DFT results

r²SCAN gives SnCuPt4 (C2/m) a shortest interatomic distance of 2.687 Å.

optB88-vdW gives a film with its surfaces parallel to the (001) planes of Pt2Ta (~8 Å thick ({11-20} of the parent hexagonal lattice), outermost Ta replaced by V) a workfunction of 4.7 eV.

r2SCAN+rVV10 predicts that substitutional Fe on the Sn site (Fe_Sn) in a sheet of SnSeTe (1/8 substitution) has an energy of substitution of 1.1 eV.

GGA-PBEsol gives Rh2Ta(001) (Pnma) (12.3 Å thick film) a density of states within about 0.2 eV of the Fermi energy of 0.550 states/eV per atom.